DFT results

Compound, Space group, Theory, Volume [Å³ per atom]
Mg2Ca6N, No. 225, r2SCAN, 30.5
NiLiCs2Cl6, No. 164, r²SCAN+U+rVV10, 25.6